Calculated properties

fluorite-type strontium fluoride, fluorine vacancy hopping, q=+1 / hybrid DFT (HSE06) / migration barrier (one hop, over the shortest distance, 2.90 Å) 0.32 eV
ZrO2, V migration by the interstitial mechanism, monoclinic, charge +5 / RPA+ on HSE06's orbitals (remark: this method missed its lab check) / migration barrier (along [1 0 1]) 2.20 eV
zircon-type hafnium silicate, interstitial nickel (Ni_i) diffusion, q=+2, unpaired electrons: 2 / CCSD(T) embedded in RPA+ (remark: this method missed its lab check) / migration barrier (along [0 0 1]) 0.81 eV
bulk 2H-tungsten disulfide, interstitial cobalt (Co_i) diffusion, q=+1, unpaired electrons: 2 / RPA+ on r2SCAN's orbitals (remark: this method missed its lab check) / migration barrier (within the (0 0 1) plane) 0.49 eV
gallium phosphide, interstitial titanium (Ti_i) diffusion, q=+1, unpaired electrons: 3 / DFT (r2SCAN) / migration barrier (in all three dimensions) 1.77 eV
KUO2(NO3)3 [C2/c, monoclinic], potassium vacancy hopping, ion charge: 1, path: the easiest / r2SCAN on a learned potential's paths / migration barrier 1.24 eV
In2O3, O migration by the vacancy mechanism, bixbyite, charge +2 / RPA+ on r2SCAN's orbitals (remark: not checked against measurements) / migration barrier (one hop, over the third shortest distance, 2.96 Å) 0.50 eV
zinc-blende ZnS, interstitial calcium (Ca_i) diffusion, q=+2 / hybrid DFT (HSE06) / migration barrier (in all three dimensions) 0.79 eV
tetragonal magnesium orthotitanate, oxygen vacancy hopping, ion charge: -2, path: the easiest / HSE06 on a learned potential's paths / migration barrier 0.78 eV
Sr3Co(CN)3 [P63/m, hexagonal], interstitial strontium (Sr_i) diffusion, ion charge: 2, path: the easiest / r2SCAN on a learned potential's paths / migration barrier 0.88 eV
ordered crystalline IGZO, interstitial magnesium (Mg_i) diffusion, q=+2 / RPA+ on r2SCAN's orbitals (remark: this method missed its lab check) / migration barrier (along [0 1 0]) 0.84 eV
zircon-type ZrSiO4, interstitial zinc (Zn_i) diffusion, q=+2 / DFT (r2SCAN) / migration barrier (along [0 0 1]) 0.03 eV / upper bound on the migration barrier (in all three dimensions) 2.10 eV
monoclinic hafnia, v_Hf-mediated Ti_Hf diffusion, q=-4 / RPA+ on r2SCAN's orbitals (remark: this method missed its lab check) / migration barrier (along [0 0 1]) 2.43 eV
zinc selenide, interstitial tin (Sn_i) diffusion, q=0 / DFT (r2SCAN) / migration barrier (in all three dimensions) 0.37 eV
gallium nitride, interstitial boron (B_i) diffusion, q=+1 / RPA+ on HSE06's orbitals (remark: this method missed its lab check) / migration barrier (within the (0 0 1) plane) 1.44 eV
Zn4Te3Se [P-43m, cubic], interstitial zinc (Zn_i) diffusion, ion charge: 2, path: the easiest / HSE06 on a learned potential's paths / migration barrier 0.54 eV